| compound | case | theory | remark | result |
|---|---|---|---|---|
| single O₂ molecule in an interstitial position in amorphous 1:5 In-Zn oxide | at a site beside a void where it rests at charge -1 as a superoxide ion, with O bonded to Zn at 2.11 Å, Zn at 2.12 Å, and O bonded to Zn at 2.22 Å, Fermi level at the conduction band minimum, against O2 gas | HSE06 | a learned potential made the glass; not checked against measurements, and a related check on crystals missed; without dispersion; one site in one model | E^f (q = -1) 1.26 eV; E^f (q = -2) 1.06 eV |
| atomic Al adsorbed on Al/Sc-terminated Al3Sc(111) | - | r2SCAN+rVV10//rev-vdW-DF2 | the same calculation in rev-vdW-DF2 missed its lab check | ΔE_f (reference: Al(s)) 0.04 eV |
| single H2O inserted into amorphous In-Ga-Zn oxide (2:3:1 cation ratio) as an intact molecule or an OH pair | at a site beside a void where it rests at charge 0 as two hydroxyls, with O bonded to Ga at 1.93 Å, In at 2.21 Å, and O bonded to Zn at 2.04 Å, In at 2.19 Å, Fermi level at the conduction band minimum, against water vapour | DD-PBE0 | a learned potential made the glass; not checked against measurements, and a related check on crystals missed; without dispersion; one site in one model | E^f (q = 0) -1.61 eV |
| an O vacancy near the interface of SiO2 on Si3N4 | 0.4 Å into the amorphous SiO2 from interface 1, at a site bonded to 2 Si, Fermi level at the VBM of amorphous Si3N4, against O2 molecules | r2SCAN | one site in one model; not converged with the cell's size; not checked against measurements | defect formation energy E_f for q = +2 6.84 eV |